- Lu-doped m-ZrO₂ (P21/c), 6.25 cat% Lu, with 1.56% compensating O vacancies, zero pressure, one Zr₃₀Lu₂O₆₃ SQS: DFT-LDA (remark: not checked against measurements) energy above the polar orthorhombic phase (Pca2_1) -34.4 meV per formula unit